Simulation summary

interstitial O₂ in an amorphous In–Ga–Zn oxide with atomic ratio In:Ga:Zn = 2:1:1, at a site beside a void where it rests at charge 0 as a triplet O2 molecule, with O bonded to no metal, and O bonded to Zn at 2.38 Å, In at 2.63 Å by r²SCAN (remark: a learned potential made the glass; not checked against measurements, and a related check on crystals missed; one site in one model) => effective electron–electron correlation energy U -0.25 eV
amorphous Si3N4 with 4.3 F and 4.3 NH per nm², etch step (*N)SiF3 + F2(g) → *NF + SiF4(g) (F2 breaking the last Si-N back bond; once the site has reacted with 2 HF), at the Si that starts bonded to F at 1.57, F at 1.58, F at 1.58 and N at 1.67 Å, whose 1.67 Å bond breaks, 1.16 nm² cell by HSE06-D3(BJ)//r2SCAN+rVV10 (remark: its edge-sharing tetrahedra may be unusually reactive; one patch of a glass that a learned potential made; one site of one small amorphous model; the surface is metastable, as it has a lower form) => computed post-step slab gap (thin slab, incl. surface states, free of gaseous products) 5.10 eV, vacuum-aligned highest occupied level of the product slab, free of gaseous products -6.93 eV, vacuum-aligned lowest unoccupied level of the product slab, free of gaseous products -1.83 eV
underdense amorphous InGaZnO₄ of density 4.75 g/cm³, O atom (bonded to 1 Ga and 2 Zn; 3.62 Å from the defect) at interstitial H (charge -1; as H on metal; nearest metals Zn at 1.6 Å, In at 2.5 Å, Zn at 2.7 Å, Zn at 3.0 Å and In at 3.1 Å) by r²SCAN (remark: such values missed their lab check; a learned potential made the glass; usually not the lowest form at this charge; includes a lasting rearrangement of the glass) => ¹⁷O NMR quadrupolar coupling parameter C_Q 3.95 MHz, electric-field-gradient (EFG) asymmetry η 0.73
gas-phase reaction CH2CHCHCCCH2 → CH2CHCCCCH2 + H by RPBE//PBE0-D3(BJ) => molar reaction enthalpy at 298 K 337.4 kJ/mol
isolated neutral Se–Lu atom pair, lowest potential curve found, separated-atom asymptote set to zero by scalar-relativistic r2SCAN (remark: not checked against measurements) => interaction potential at an internuclear distance of 1.4 Å 32.21 eV, interaction potential at an internuclear distance of 1.5 Å 20.07 eV, interaction potential at an internuclear distance of 1.6 Å 11.64 eV, interaction potential at an internuclear distance of 1.8 Å 1.733 eV, interaction potential at an internuclear distance of 2 Å -2.815 eV, interaction potential at an internuclear distance of 2.2 Å -4.591 eV
individual Cu ad-atom on Cu(111) whose topmost layer has one in four atoms replaced by In by RPBE (remark: the same calculation in r2SCAN+rVV10 missed its lab check on metal adatoms; the added element's arrangement is assumed) => E_ad, free-atom reference (negative for exothermic adsorption) -2.430 eV
gas-phase reaction Al(CH3CH(CH2)CH3)I2 → Al(CH3)I2 + CH3CHCH2 by RPBE//PBE0-D3(BJ) (remark: the same calculation in ωB97M-V missed its lab check on main-group barriers) => Eyring activation enthalpy at 298 K (single step) 141.6 kJ/mol
Cu at the Σ5 symmetric tilt GB in bcc Mo with boundary plane (310) and tilt axis [001], on Mo sites, solute coverage 6.37 atoms/nm² by r2SCAN + Landauer transport (remark: this method missed its lab check on pure metals' clean boundaries; the solute changed the boundary's structure; may not be converged) => solute-induced increase in specific grain boundary resistance 0.296 fΩ m², AR 0.964 fΩ m², mean electron reflection probability 54.2 %, ballistic Landauer conductance per unit area 0.5622 ×10¹⁵ S/m²
RuAl(110) + 4.0 N/nm² (adsorbed on the bare surface), removal of one surface atom as Ru(g), surface unit cell of 1.00 nm² by RPBE//r2SCAN+rVV10 (remark: not checked against measurements; an upper bound; r2SCAN+rVV10's magnetism here may be an artefact) => energy required for removal at the least strongly held site found, any ligands being taken from the surface 7.44 eV
isolated neutral Be–Mn atom pair, lowest potential curve found, separated-atom asymptote set to zero by scalar-relativistic PBE0 (remark: not checked against measurements) => interaction potential at an internuclear distance of 1.4 Å 3.947 eV, interaction potential at an internuclear distance of 1.5 Å 2.834 eV, interaction potential at an internuclear distance of 1.6 Å 2.064 eV, interaction potential at an internuclear distance of 1.8 Å 1.023 eV, interaction potential at an internuclear distance of 2 Å 0.323 eV, interaction potential at an internuclear distance of 2.2 Å 0.111 eV
aqueous [Au(C2O4)(OH)]²⁻, linear, singlet, ligand bound by 1 carboxyl O; ligand, in any protonation state: oxalate by B3LYP-D4/C-PCM with 12 explicit outer waters => average bond distance between Au and the carboxyl O of the ligand 2.056 angstrom, average Au–O(hydroxide) bond length 2.016 angstrom, number of H-bonds donated to outer-shell waters 1, number of solute–outer water hydrogen bonds with the solute as acceptor 7
amorphous WN with one added La atom, inserted into the largest voids, then relaxed, average over sites by RPBE on r2SCAN geometries (remark: not checked against measurements; a learned potential made the glass) => heat of solution relative to bulk La -1.23 eV
gas-phase ion-pair formation e⁻ + WCp(CO)2(NO) → W(CO)2(NO)⁺ + Cp⁻ + e⁻ by ωB97M-V//ωB97X-D3(BJ) (remark: not checked against measurements) => E_th (thermochemical, 0 K) 10.84 eV
O3≡Si• dangling bond near the SiO₂/Si₀.₇₅Ge₀.₂₅(110) interface, with the Si₀.₇₅Ge₀.₂₅ pseudomorphically strained to Si, 4.3 Å into the amorphous SiO2 from interface 2, total charge 0, reaction: Si• + H2 → Si-H + H by r2SCAN+rVV10 (remark: one path at one site in one model; the reactants have a lower arrangement; the same calculation in HSE06 missed its lab check) => activation energy of the forward reaction 0.23 eV
polar orthorhombic (Pca21) HfO2 with Ca on 3.12% of the cation sites and compensating vacancies on 1.56% of the O sites, (001) film at +1% biaxial strain, one quasi-random Hf31CaO63 cell, single domain, axis 1 the long one and 3 along the polarization as counted from fluorite by r2SCAN+rVV10 (remark: not checked against measurements) => effective piezoelectric coefficient d33,f of a clamped film along the film normal -4.19 pm/V
step in which adsorbed W(OH)F₄ and adsorbed H react to give adsorbed WF₄ and adsorbed H₂O on W(110) by harmonic transition-state theory on optB88-vdW//rev-vdW-DF2 (remark: the same calculation in rev-vdW-DF2 missed its lab check on barriers; the saddle is only one stage's, and another may be higher; DFT didn't follow the whole path) => log10 of the forward reaction rate per site in s⁻¹ at unit coverages and 200 °C -6.2, log10 of the forward reaction rate per site in s⁻¹ at unit coverages and 300 °C -2.8, log10 of the forward reaction rate per site in s⁻¹ at unit coverages and 400 °C -0.4, log10 of the reverse rate constant in s⁻¹ at 300 °C, per site at unit coverages 4.4